With LAK on r²SCAN geometries, we obtain for an O atom (bonded to 1 In, 1 Ga and 1 Zn; 3.62 Å from the defect) at an O vacancy holding one H (charge +1; as H on metal; the missing O was bonded to 1 In and 2 Zn; nearest metals Zn at 1.8 Å, In at 2.2 Å, Zn at 2.9 Å, Ga at 3.1 Å and Ga at 3.2 Å) in amorphous InGaZnO4 of low density (5.24 g/cm³) (remark: such values missed their lab check; a learned potential made the glass) a ¹⁷O QCC (C_Q) of 3.90 MHz.